Computed values

PET-OMat-S (machine-learned potential) gives delta′-dititanium nitride (I4$_{1}$/amd, tetragonal) (-1.5% (100) biaxial strain, out-of-plane dimension fixed) an elastic strain energy of 7.776 meV/atom and a half-trace of the in-plane stress tensor (compression negative) of -6.701 GPa.